{"formula": "HfTi2V6Mn3", "sg": "Immm", "case": "-2.4% biaxial strain in the (001) plane", "xc": "DFT-PBEsol", "wavenumber of the lowest-lying optical phonon at the Brillouin zone centre (negative if imaginary) [cm-1]": 136.4}
{"formula": "CaZnBr2", "sg": "R-3m, No. 166", "case": "on the lattice of CaHgBr2", "xc": "DFT (r2SCAN)", "wavenumber of the lowest-lying optical phonon at the Brillouin zone centre (negative if imaginary) [cm-1]": 19.79, "average high-frequency dielectric constant": 3.485, "polarization-averaged long-wavelength refractive index": 1.867, "refractive index difference ne − no": -0.101}
{"formula": "HfAu2", "sg": "P6/mmm", "case": "on the lattice of HfCu2", "xc": "PET-OMat-S (machine-learned potential)", "wavenumber of the lowest-lying optical phonon at the Brillouin zone centre (negative if imaginary) [cm-1]": 35.69}
{"formula": "ScTiV2P2", "sg": "I4mm, No. 107", "xc": "PET-OMAD-S (machine-learned potential)", "wavenumber of the lowest-lying optical phonon at the Brillouin zone centre (negative if imaginary) [cm-1]": 193.5}
{"formula": "Y2In2GaN5", "sg": "R-3m, No. 166", "xc": "DFT-PBEsol", "wavenumber of the lowest-lying optical phonon at the Brillouin zone centre (negative if imaginary) [cm-1]": 61.87}
{"formula": "SiSeH2", "sg": "Cm", "xc": "DFT (LDA)", "wavenumber of the lowest-lying optical phonon at the Brillouin zone centre (negative if imaginary) [cm-1]": 115.4}
{"formula": "Na6B2AsP3", "sg": "R3, No. 146", "xc": "DFT-PBEsol", "wavenumber of the lowest-lying optical phonon at the Brillouin zone centre (negative if imaginary) [cm-1]": 77.85, "average high-frequency dielectric constant": 5.648, "polarization-averaged long-wavelength refractive index": 2.377, "refractive index difference ne − no": 0.737}
{"formula": "VRuPtAu", "sg": "Pmmm", "case": "-1.5% biaxial strain in the (100) plane", "xc": "MACE-MPA-0 (machine-learned potential)", "wavenumber of the lowest-lying optical phonon at the Brillouin zone centre (negative if imaginary) [cm-1]": 71.14}
{"formula": "tetragonal iron hemiboride", "sg": "I4/mcm, No. 140", "case": "at 4 GPa", "xc": "hybrid DFT (HSE06)", "wavenumber of the lowest-lying optical phonon at the Brillouin zone centre (negative if imaginary) [cm-1]": -187.8}
{"formula": "GaInAs2", "sg": "R-3m, No. 166", "xc": "PET-MAD-S 1.6 (machine-learned potential)", "wavenumber of the lowest-lying optical phonon at the Brillouin zone centre (negative if imaginary) [cm-1]": 48.54}
{"formula": "RuAsTe", "sg": "P2_1/c, No. 14", "case": "+5.4% shear strain between [100] and [010]", "xc": "BEEF-vdW", "wavenumber of the lowest-lying optical phonon at the Brillouin zone centre (negative if imaginary) [cm-1]": 91.79}
{"formula": "Ga3Al2P2Sb3", "sg": "R3m, No. 160", "case": "on the lattice of Ga3Al2As2Sb3", "xc": "hybrid DFT (HSE06)", "wavenumber of the lowest-lying optical phonon at the Brillouin zone centre (negative if imaginary) [cm-1]": 39.62}